DFT results

Q: What does DFT-r2SCAN give for La3RuAu2 (space group Cmmm)?
A: The CIELAB lightness L* is 80, the CIELAB red-green coordinate a* is -2, the b* (CIELAB color) is 5 and the C* value in CIELAB color space is 5.

Task: estimate the DFT-r2SCAN result for Hf3Ti2Al4 (space group C2/m).
Answer: CIELAB lightness L* 77, CIELAB red-green coordinate a* 1, b* (CIELAB color) -1 and C* value in CIELAB color space 1